Computed values

When an O atom (bonded to 2 In and 1 Zn; 2.80 Å from the defect) at an O vacancy (charge +2; the missing O was bonded to 3 In; nearest metals In at 2.3 Å, In at 2.5 Å, In at 2.7 Å, In at 3.2 Å and Ga at 3.5 Å) in a-InGaZnO<sub>4</sub> (cooling rate 270 K/ps) is calculated with HSE06 on r2SCAN geometries (remark: such values missed their lab check; a learned potential made the glass), the quadrupole coupling C_Q of ¹⁷O is 3.33 MHz.